First-principles data

the tool for HSE06 with many-body dispersion gives ZrTe5 (zirconium pentatelluride) [Cmcm, No. 63] (scheme: MBD-FI, parts: layers) an exfoliation energy in HSE06 without a dispersion term of -0.60 meV/Å².
HSE06 without dispersion (on r2SCAN+rVV10's structures) predicts that YOBr (yttrium oxybromide) [R-3m, No. 166] (scheme: MBD-FI, parts: layers) has an exfoliation energy in HSE06 without a dispersion term of -2.2 meV/Å².